Calculated properties

Y2Co4SiGeAs2 (Amm2)
functional: PET-OMat-S (machine-learned potential)
transverse speed of sound in a polycrystal: 2.854 km/s
elastic Debye temperature: 380.5 K